PBEsol run on In3AlP2Sb2 (No. 42) finished: atomic volume = 28.1 A^3/atom
HSE06 run on B2PAs (No. 122) finished: computed VBM–CBM gap = 1.87 eV
PET-OMat-S (machine-learned potential) run on intermetallic LiNbCoAl (No. 216) finished: softest optical mode frequency at q = 0 (negative if unstable) = 223.8 cm-1
TASK run on calcium tin oxide (CaSnO3) (No. 127), lattice parameters set to CaZrO3 values finished: orientationally averaged effective hole mass (harmonic average) = 1.112 mₑ, median optical transition energy = 10.29 eV
MACE-MPA-0 (machine-learned potential) run on ordered Sr0.5Ca0.5O (No. 164) finished: elastic modulus C44 = 28.77 GPa, Poisson's ratio ν_H in the Hill approximation = 0.283, polycrystalline P-wave velocity = 6.154 km/s, polycrystalline transverse sound velocity = 3.386 km/s, Debye temperature from elastic constants = 446.7 K
r²SCAN+D3(BJ) run on RuN3O3Br (No. 186), lattice parameters set to FeN3O3Br values finished: orientationally averaged effective hole mass (harmonic average) = 2.154 mₑ
PBEsol run on FePdS2 (P-6m2), -3% uniaxial strain along [0001], other dimensions held finished: DOS within ~0.2 eV of E_F = 0.806 states/eV per atom, average v_F = 2.996 10⁵ m/s, highest spin moment of any atom = 0.001 μ_B, E_strained − E_unstrained = 16.66 meV per atom, uniaxial tensile stress (negative in compression) = -13.12 GPa
HSE06 run on CrP2Se6 (R3), -3% biaxial strain in the (0001) plane finished: highest spin moment of any atom = 3.083 μ_B
r2SCAN run on intermetallic Ni3Ag2IrCu9 (No. 8) finished: magnetic moment = 0.14 μB/atom
PBEsol+DMFT run on MnIrCoSn (F-43m) finished: maximum dynamically screened moment of a d shell in the paramagnetic state = 3.773 μ_B, maximum short-time (τ = 0) d-shell moment = 3.897 μ_B
r2SCAN run on scandium iron tin germanide (Sc2FeSn4Ge2) (No. 139) finished: Voigt–Reuss–Hill shear modulus = 30.71 GPa, Hill-averaged Young's modulus = 81.80 GPa, elastic modulus C11 = 107.4 GPa, elastic modulus C12 = 64.53 GPa, elastic modulus C13 = 57.86 GPa, elastic modulus C33 = 161.8 GPa
BEEF-vdW run on ordered Hf0.75Ti0.25P (No. 187) finished: DOS within ~0.4 eV of E_F = 0.328 states/eV per atom
PBEsol run on cobalt ruthenium nickel silicide (Co3RuNi4Si4) (No. 9) finished: total energy with respect to the Pm-ordered phase = 0.572 meV per atom
rMS-RPBEl run on copper sulfide (Cu2S3) (No. 166) finished: computed VBM–CBM gap = 0.00 eV
LDA run on Sc6Ru3Pd2 (Immm) finished: DOS within ~0.4 eV of E_F = 0.504 states/eV per atom
HSE06 run on In4BN4As (R3m) finished: DOS within ~0.2 eV of E_F = 0.099 states/eV per atom
PET-OMAD-S+D3(BJ) (machine-learned potential) run on In7P2As4Sb (No. 160) finished: formation enthalpy = -0.10 eV per atom
MS2 run on intermetallic Ti7Mo6 (No. 166) finished: DOS within ~0.4 eV of E_F = 1.068 states/eV per atom
rev-vdW-DF2 run on Ta2Sn3S6Se4 (No. 156), under 1 GPa pressure finished: atomic volume = 22.0 A^3/atom
HSE12s run on Fe3Pt (P2/m) finished: magnetic moment = 2.48 μB/atom [expt.: Fe3Pt (Cu3Au (L1_2) type, ordered, Pm-3m): saturation moment per atom 2.2 μB (extrapolated to 0 K, magnetization)]
B3PW91 run on yttrium silver oxide (YAgO2) (No. 166) finished: atomic volume = 16.6 A^3/atom
r2SCAN run on intermetallic WPtCu (No. 107) finished: atomic volume = 14.2 A^3/atom
HSE03 run on Pt4Cu2Se3S3 (P3m1) (remark: doubtful) finished: computed VBM–CBM gap = 0.49 eV
SevenNet-l3i5 (machine-learned potential) run on HfZr2N (Cmmm) finished: formation enthalpy = -0.84 eV per atom